DFT results

Crystal	Symmetry	Case	Functional	Remark	Result
trigonal Sc3AsO6	P-3, #147	-	r2SCAN+D4	without LO-TO splitting	highest phonon wavenumber at q = 0 (without LO–TO splitting) 785 cm^-1
orthorhombic SnTe	Cmc21, #36	-	r2SCAN+rVV10	-	calculated Kane energy parameter of the lowest vertical band-to-band transition 2.83 eV
tetragonal Ti2Au2Cd9	I4/mmm, #139	-	r2SCAN+rVV10	-	largest principal value of the plasma frequency tensor 6.60 eV; plasma frequency spread Δωp (max − min) 2.17 eV
orthorhombic NbBr2F2	Cmmm, #65	-	rev-vdW-DF2	-	enthalpy of formation -1.98 eV per atom
tetragonal ThPt2	I4/mmm, #139	-	r2SCAN meta-GGA	-	smallest principal plasma frequency ħω_p 4.32 eV; fraction of incident solar radiation absorbed by a flat surface 48 %; −ε′/ε″ (633 nm) 0.00; reflectance at 633 nm 53 %; luminous transmittance in daylight (10 nm film) 20 %; difference in reflectivity between polarization directions at a wavelength of 633 nm 9 points
cubic SbPo	Fm-3m, #225	-	r2SCAN+rVV10	-	net magnetic moment μ 0.00 μB per atom
K2AgVS4	Fddd	-	HSE06 hybrid DFT	-	calculated minimum direct band gap 2.40 eV
monoclinic PdSeO3	P21/m, #11	-	HSE06+D3	-	net magnetic moment μ 0.00 μB per atom
hexagonal K3Ba2Cu2	P-6m2, #187	-	r2SCAN meta-GGA	-	r2SCAN electron-phonon resistivity at room temperature in the lowest-resistivity direction 16.66 μΩ-cm; maximum-to-minimum directional resistivity ratio from the r²SCAN functional 1.74; phonon contribution to the resistivity at 77 K (Ziman formula, r2SCAN meta-GGA) 4.29 μΩ-cm; temperature coefficient of the phonon-limited resistivity at room temperature in r2SCAN 0.34 % per K; Drude relaxation time at room temperature (r2SCAN) 25.1 fs; r2SCAN plasma frequency 3.17 eV
orthorhombic GeSbCl	Pnnm, #58	-	r2SCAN+D4	-	net magnetic moment μ 0.00 μB per atom
monoclinic Ra2LaTaO6	C2/m, #12	temperature: 300	r2SCAN meta-GGA	-	r2SCAN-BTE phonon thermal conductivity at room temperature, maximised over all directions 1.15 W/(m K); smallest principal value of the lattice thermal conductivity tensor at room temperature from the Boltzmann transport equation with r²SCAN 1.10 W/(m K); lattice thermal conductivity anisotropy ratio κ_max/κ_min at room temperature (BTE, r2SCAN) 1.04; average lattice thermal conductivity κL at room temperature without isotope scattering (Boltzmann transport equation, r2SCAN) 1.13 W/(m K); mean relative phonon linewidth at room temperature (BTE, r2SCAN) 7.6 %; ratio of coherence conductivity κc to total lattice thermal conductivity κL at room temperature (BTE with the r2SCAN functional) 34 %
cubic NiPdCu2	Fm-3m, #225	-	r2SCAN meta-GGA	-	mass density 9.98 g/cm³; atomisation energy per atom 4.09 eV per atom; DOS at the Fermi level 0.74 per eV per atom
trigonal MgRh3Al2	P-3m1, #164	-	r2SCAN meta-GGA	-	V/N 13.6 Å^3/atom
CsP4N7	Pnma	-	the Bethe-Salpeter equation (on r2SCAN's bands)	-	total oscillator strength of the lowest bright exciton 0.38 per nm³; energy of the lowest singlet exciton relative to the lowest triplet 68.6 meV; polarization-maximized oscillator strength of the lowest bright excitonic transition 1.2 per nm³; Bethe-Salpeter binding energy Eb of the first singlet exciton 0.500 eV; E(first bright exciton) − E(S1) 86 meV; energy difference ΔE between the first non-dark singlet state and the lowest singlet state 0.000 meV
monoclinic CsGe2Br5	P21/m, #11	-	HSE06+D3	-	net magnetic moment μ 0.00 μB per atom
tetragonal BaNH	I4mm, #107	-	G0W0 with spin-orbit coupling	-	calculated band gap 3.04 eV
trigonal Ag2ZrCl6	P-31m, #162	-	r2SCAN+D4	-	enthalpy of formation -1.50 eV per atom
orthorhombic CuPSe	C2221, #20	-	HSE06 hybrid DFT	-	calculated minimum direct band gap 1.11 eV
KNaAl2Se4	P4/mcc	-	r2SCAN+rVV10	-	V/N 24.0 Å^3/atom
orthorhombic BiCdO2I	Cmcm, #63	-	r2SCAN+rVV10	-	net magnetic moment μ 0.00 μB per atom
orthorhombic KTa2S4	Pmm2, #25	-	r2SCAN meta-GGA	-	logarithmic moment ω_log of the Eliashberg spectral function at the r2SCAN level 13.0 meV; London magnetic penetration depth of the defect-free crystal from r2SCAN 126 nm; clean-limit coherence length (r2SCAN) 83 nm; r2SCAN superconducting gap anisotropy on the Fermi surface 62 %; electron–phonon coupling constant times mean square phonon energy in r2SCAN 219 meV²
calcite-type AlBO3	R-3c	-	r2SCAN, quasi-harmonic to first order	-	mean linear thermal expansion coefficient at room temperature from r2SCAN 5.3 10⁻⁶/K; mean αL (r²SCAN, 300–1000 K) 7.2 10⁻⁶/K; r2SCAN Grüneisen parameter γ at room temperature 1.17; isochoric temperature derivative of pressure at room temperature from r2SCAN 3.40 MPa/K
monoclinic Si2N2ICl	Pc, #7	-	r2SCAN+rVV10	-	net magnetic moment μ 0.00 μB per atom
PdPt	P63/mmc	-	r2SCAN meta-GGA	-	mass density 16.56 g/cm³; energy above the lowest-energy combination of other phases 12 meV/atom; atomisation energy per atom 4.92 eV per atom; DOS at the Fermi level 1.56 per eV per atom
cubic SrZrPt	F-43m, #216	-	r2SCAN, from the optical spectrum	-	intraband plasma frequency 4.24 eV
trigonal LiSb2Te	P-3m1, #164	-	r2SCAN meta-GGA	-	enthalpy of formation -0.14 eV per atom
tetragonal NaMnFeAs2	I-4m2, #119	-	r2SCAN meta-GGA	-	net magnetic moment μ 0.01 μB per atom
HfZr3Os4	I4/mmm	-	DFT (PBEsol)	-	phonon-limited resistivity along the most conductive direction at room temperature 3.82 μΩ-cm; ρ_max/ρ_min over crystal directions 1.02
rhombohedral MoZn9	R-3m, #166	-	r2SCAN meta-GGA	-	mass density 8.05 g/cm³; energy above the lowest-energy combination of other phases 50 meV/atom; atomisation energy per atom 1.87 eV per atom; DOS at the Fermi level 0.39 per eV per atom
rhombohedral ScTaC2	R-3m, #166	-	phonons alone in r2SCAN, at 300 K	-	r2SCAN electron mean free path at room temperature 15.7 nm
monoclinic Rb2W4O13	P2, #3	-	r2SCAN meta-GGA	-	static k value 14.8
hexagonal TiBeB	P-6m2, #187	-	r2SCAN+rVV10	-	V/N 9.7 Å^3/atom